orthorhombic Y4BSe2S [Cmmm] was studied in HSE06, where its DOS near E_F (about ±0.4 eV) equals 0.223 states/eV per atom, its modulus of rigidity (Hill average) equals 56.06 GPa, its polycrystalline Young's modulus (Hill) equals 137.1 GPa, its mixing energy relative to Y4BSe3 and Y4BS3 in the Cmmm structure equals 45.99 meV/atom, its Poisson's ratio (Hill) equals 0.223 and its polycrystalline P-wave velocity equals 5.506 km/s.

Within rVV10, a 2D form of monoclinic ordered Sn0.75Ge0.25S0.25Se1.75 [Cm] (1L) (remark: doubtful) is found to have an IP of 6.02 eV.

Within sX-LDA, a 2D form of monoclinic TaScS4 [P2/m] (2-layer slab) is found to have a calculated band gap of 0.35 eV.

Lead at the molybdenum position in rhombohedral MoTiC2 [R-3m] (1/7 substitution) was studied in LDA (VWN), where its DOS near E_F (about ±0.4 eV) equals 0.345 states/eV per atom.

the tetragonal IrCuLaGe2(100) surface [I-4m2] (8.3 Å thin film) was studied in r²SCAN, where its mean nearest-neighbour (NN) spacing equals 2.539 Å, its distance between the top and bottom atomic planes of the slab equals 6.841 Å and its minimum nearest-neighbour distance equals 2.390 Å.

The neutral chromium vacancy in cubic CrRb3H6 [Fm-3m] (40-atom cell, chemical potentials of the pure elements) was studied in LDA (remark: doubtful: it includes the strain energy of another functional's geometry), where its E_form equals 1.81 eV.

Within WC, the hexagonal Zn2Cu3Mg(10-10) surface [P63/mmc] (3.6 Å thin film) is found to have a work function of 3.73 eV.

Experiment gives HfO2 (phase not stated) a band gap of 5.8 eV. Within HSE06, OII-HfO2 is found to have a calculated largest E_g near the Fermi energy of 4.924 eV and a calculated E_LUMO − E_HOMO of 4.924 eV.

Within SOGGA, the orthorhombic In3CuAu2Y2Ca(110) surface [Amm2] (7.1 Å thin film) (remark: doubtful) is found to have a DOS near E_F (about ±0.2 eV) of 0.546 states/eV per atom.

triclinic Al6PAsSb4 [P1] was studied in PBEsol, where its calculated largest E_g near the Fermi energy equals 0.780 eV and its calculated E_LUMO − E_HOMO equals 0.780 eV.

the monoclinic PbLi2GeS3Se(010) surface [Cm] (13.8 Å thin film) was studied in PBEsol, where its calculated band gap equals 1.91 eV.

Within PBEsol, Ti3MoNi4Si4 [Pm] is found to have a DOS near E_F (about ±0.4 eV) of 0.626 states/eV per atom.

the tetragonal ordered Cd0.4Zn0.6Se(100) surface [I-4m2] (8.2 Å thin film) was studied in LDA, where its conduction band minimum below the vacuum level equals 4.29 eV.

Within r²SCAN+D3(BJ), neutral oxygen at an interstitial site in hexagonal HfTe2 [P63mc] (24-atom supercell) is found to have a DOS near E_F (about ±0.4 eV) of 0.128 states/eV per atom.

trigonal Ga2In2N3As [P3m1] was studied in r²SCAN, where its DOS near E_F (about ±0.2 eV) equals 0.064 states/eV per atom.

A 2D form of monoclinic In2Te5 [C2/m] (1L) was studied in HSE06+D3, where its cleaving energy equals 0.20 J m⁻².

Within r²SCAN+SOC, boron at the carbon position in hexagonal ZnAuTi4C2 [P-6m2] (1/8 substitution) is found to have a DOS near E_F (about ±0.4 eV) of 0.656 states/eV per atom.

Within PBEsol, cobalt at the tantalum position in hexagonal Ta2N [P-31m] (1/18 substitution) is found to have a DOS near E_F (about ±0.4 eV) of 0.444 states/eV per atom, a spin polarization around the Fermi energy of -6.07 %, a total spin magnetic moment of the cell of 0.938 μ_B and a maximum local spin moment of 0.753 μ_B.

Lithium at the lead position in monoclinic BiPbO2F [P21/m] (1/6 substitution) was studied in HSE06 (remark: doubtful: it includes the strain energy of another functional's geometry), where its ΔE_sub equals 0.33 eV.

Within HSEsol, rhombohedral In4CdSb4S [R3m] is found to have a calculated band gap of 0.16 eV.

Within rVV10, arsenic at the sulfur position (next to 2 Mo and 1 W) in orthorhombic MoTiW2S8 [Pmm2] (1/32 substitution) is found to have a ΔE_sub of 2.01 eV.

tetragonal Li2RbF3 [I4/mmm] was studied in HSE06, where its a equals 3.875 Å, its c lattice constant equals 9.896 Å, its ρ equals 3.494 g/cm3, its mean nearest-neighbour (NN) spacing equals 2.080 Å and its minimum nearest-neighbour distance equals 1.899 Å.

Within r²SCAN, tetragonal Co5Fe2Ti [I4/mmm] (remark: doubtful) is found to have an a of 3.993 Å, a c lattice constant of 11.77 Å, a ρ of 8.034 g/cm3, a mean nearest-neighbour (NN) spacing of 2.449 Å and a minimum nearest-neighbour distance of 2.426 Å.

Within HSE06, a neutral Cd vacancy (site 4 of 6) in Cd2SeTe [Pm] (24-atom cell) is found to have a calculated largest E_g near the Fermi energy of 1.324 eV and a calculated E_LUMO − E_HOMO of 0.000 eV.